Task: estimate the r2SCAN+rVV10 shifted to the HSE06 gap result for tetragonal BaInAlTe4 in #125.
Answer: refractive index at long wavelengths 2.63, electronic permittivity 6.94, refractive index at 589 nm 3.00, birefringence at long wavelengths 0.244, birefringence at 589 nm 0.377 and onset of direct absorption at 1 per μm 2.03 eV

Task: estimate the r2SCAN+U+rVV10 result for trigonal K3PbMn2Cl9 in #164.
Answer: mean electron effective mass 1.60 m_e

Q: What does r2SCAN+U shifted to the HSE06 gap give for tetragonal BaSr2CrO5 in #140?
A: The refractive index at 589 nm (across c) is 1.95 and the refractive index at 589 nm (along c) is 2.04.

Q: What does r²SCAN give for monoclinic Y2Fe in #12?
A: The mean Bader charge (Y) is 0.98 e and the mean Bader charge (Fe) is -1.96 e.

Task: estimate the r²SCAN result for monoclinic Nb2RhIrGe2 in #6.
Answer: elastic constant (C44) 72.3 GPa, elastic constant (C55) 72.4 GPa, elastic constant (C66) 85.1 GPa, elastic constant (C15) -18.0 GPa, elastic constant (C25) 18.1 GPa and elastic constant (C35) 0.0 GPa

Q: What does r2SCAN+rVV10 give for tetragonal Cs2PdICl6 in #139?
A: The formation energy is -1.30 eV/atom.

Task: estimate the r²SCAN result for hexagonal Sc5Ge3 in #193.
Answer: field gradient Vzz (Ge) 8.13 ×10²¹ V/m², field gradient's asymmetry (Ge) 0.05, quadrupole coupling size (Ge) 38.5 MHz and highest NQR line (Ge) 6.42 MHz

Q: What does r2SCAN+U give for Tl2HgUI6 in P1?
A: The formation energy is -0.83 eV/atom.